Simulation summary

[r2SCAN] TiNbO₃N in P2₁: rigidity modulus = 108 GPa, modulus of elasticity in tension = 278 GPa
[r2SCAN] K₃Ba₂P in R3̄m: mass per unit volume = 1.88 g/cc, formation energy ΔEcp relative to the most competing phases = 2 meV per atom, atomisation energy per atom = 2.19 eV/atom, Fermi-level density of states = 0.58 per eV per atom
[r2SCAN] AgRhS₂ in R3̄m: net magnetization = 0.00 μB/atom
[PBEsol] LuScSe₂ in P4/mmm: V/N = 20.6 Å³ per atom
[r2SCAN] LaIr₃B₂ in P6/mmm: average interband ε2 from 800 to 2500 nm = 24.0, ⟨σ_abs⟩/V over the 700–1350 nm band for a small sphere in H₂O = 4.6 μm² per μm³, ⟨σ_abs⟩/V over the 400–700 nm band for a small sphere in H₂O = 12.7 μm² per μm³
[r²SCANh, of the electrons alone, at long wavelengths] ZnBe(CN₂)₂ in I4̄2d: birefringence = 0.606, refraction index = 1.855
[r²SCAN+rVV10] CuCrSe2 in R3m: heat of formation = -0.58 eV/atom
[r²SCAN+D4] TaTe in P4/nmm: net magnetization = 0.00 μB/atom
[r2SCAN] Mg2TaAlB8 in P6/mmm: net magnetization = 0.00 μB/atom
[r2SCAN] LiGaGeO₄ in P4₁22, (001) surface: γ_surf = 1.33 J m-2
[r2SCAN] Be₂Si₄C₅ in R3m: calculated VBM–CBM gap = 0.00 eV
[r²SCAN+rVV10] Ba₂LaAg₅Se₆ in C2/m: r2SCAN-BTE phonon thermal conductivity at room temperature, maximised over all directions = 0.64 W/m-K
[r²SCAN+U] Zn₂Ni₁₁O₁₃ in Immm (remark: without scattering by spins): average κL at room temperature without isotope scattering (r2SCAN+U, phonon BTE) = 23.95 W/m-K
[r2SCAN] Ti₂TaN₃ in Immm: net magnetization = 0.00 μB/atom
[BSE on r²SCAN] ZnAlNOF₆ in Pnma: X-ray linear dichroism (XLD) at the nitrogen K edge = 24.73 Mb, Bethe-Salpeter exciton binding energy Eb of the first N 1s absorption peak = 8.3 eV
[DD-RSH-CAM] NaVCl6 in C2/c: calculated VBM–CBM gap = 2.75 eV
[r²SCAN+rVV10] BeCd₂ZnAs₈ in P1: calculated VBM–CBM gap = 0.97 eV
[full matrix elements in PBEsol, on HSE06's bands] Li4In3AlSi4 in P-43m, carriers: holes: hole mobility μh (full matrix elements) = 430 cm²/(V s)
[harmonic phonons (r²SCAN+U, with PBEsol+U's Born charges)] CuNi₄O₅ in C2/m: lowest ω_opt(Γ) (r2SCAN+U, < 0 if imaginary) = 184 1/cm, highest Γ-point phonon frequency without LO-TO splitting (r2SCAN+U) = 513 1/cm, lowest phonon frequency at cell-doubling wave vectors (r2SCAN+U, negative if imaginary) = -236 1/cm, r2SCAN+U most negative phonon frequency (0 if no imaginary modes) = -243 1/cm, upper limit of the r²SCAN+U phonon spectrum = 571 1/cm
[r2SCAN] NiBe₂Al₄ in Cmcm: V/N = 12.6 Å³ per atom
[PBEsol] ScTiB₄ in Pmma: net magnetization = 0.00 μB/atom
[r2SCAN] YPd₂Ga₃ in P6/mmm: highest Γ-point phonon frequency without LO–TO splitting = 272 1/cm, minimum optical vibrational frequency = 40 1/cm, in-phase vibration frequency of Y and its periodic replicas = 125 1/cm
[r2SCAN] Heusler Ni₂TaAl: phonon-limited resistivity at room temperature along the most conductive direction (r2SCAN) = 62.29 micro-ohm cm, resistivity ratio of the least conductive to the most conductive direction at the r2SCAN level = 1.00, r2SCAN electron-phonon resistivity at 77 K in the Ziman approximation = 13.26 micro-ohm cm, phonon-limited (1/ρ)(dρ/dT) at room temperature from r2SCAN = 0.344 % per K, Drude relaxation time at room temperature (r2SCAN) = 4.5 fs, intraband plasma energy at the r2SCAN level = 4.19 eV
[r²SCAN+rVV10] KBa₃Hf₂Nb₂O₁₂ in P4̄m2, (110) surface: γ_surf = 1.37 J m-2